- α-Zr(SO4)2, evaluated at temperature T = 300 K: r2SCAN four phonon percent of heat carrying phonons scattering 22, tunnelling percent of conductivity 33